DFT results

According to HSE06, a ScNiCu(110) slab (I4mm) (11.3 Å film) has a work function Φ of 3.50 eV.
At the PBEsol level, ErCrO4 (I41/a) shows an a-axis length of 4.982 Å, a cell length c of 11.17 Å, a calculated density of 6.788 g/cm3, an average distance from each atom to its closest neighbor of 1.800 Å and a minimum distance between any two atoms of 1.690 Å.
According to HSE06, a neutral vanadium antisite on the zirconium site in HfZrV<sub>4</sub> (F-43m) (24-atom cell, from the pure elements) (remark: doubtful: it includes the strain energy of another functional's geometry) has a defect formation energy of -0.07 eV.
According to HSE06, EuFe<sub>2</sub>P<sub>2</sub> (I4/mmm) has a density of states within about 0.2 eV of the Fermi energy of 0.339 states/eV per atom, a degree of spin polarisation around E<sub>F</sub> of 23.07 % and a highest spin moment of any atom of 6.888 Bohr magnetons.